Computed values

According to DFT-HSE06, the Ti_Al defect in rhombohedral perovskite LaAlO3 (μ_tot(q = +1) = 0 μB, μ_tot(q = 0) = 1 μB) has a transition level above valence band (+1/0) of 4.04 eV and a transition level below conduction band (+1/0) of 1.43 eV. At the r2SCAN with HSE06 band edges level, the C_O defect in Aurivillius-phase SrBi2Ta2O9 (#36) (site 8b, first coordination shell 1 × Ta, average site–Ta distance 1.89 Å) (remark: an unsure finite-size correction; the host's gap is unsure) shows a transition level above valence band (+6/-2) of 3.00 eV and a transition level below conduction band (+6/-2) of 0.76 eV. At the r2SCAN with HSE06 band edges level, the Br_O defect in YAG (Y3Al5O12) (#230) (remark: a charge may not be stable; an unsure finite-size correction; the carriers may be the host's own; the host's gap may be too narrow; this method missed its lab check) shows a transition level above valence band (+5/+4) of 0.08 eV and a transition level below conduction band (+5/+4) of 6.17 eV. According to DD-RSH-CAM, Si on O's site in MgAl2O4 spinel (Fd-3m) (remark: an unsure finite-size correction; the host's gap may be too wide) has a transition level above valence band (+5/+4) of 2.98 eV and a transition level below conduction band (+5/+4) of 6.25 eV.